1. a single Mo adatom on Cu(111) with Ta in a quarter of its top layer: r2SCAN+rVV10 (remark: not checked against measurements; the adatom is metastable, as it's lower once it enters or rearranges the surface; the adatom is partly embedded, or the surface buckles under it; functionals disagree on its spin; the added element's arrangement is assumed) Ed (hopping, easiest direction) 0.595 eV, activation energy for adatom exchange with a surface atom 0.624 eV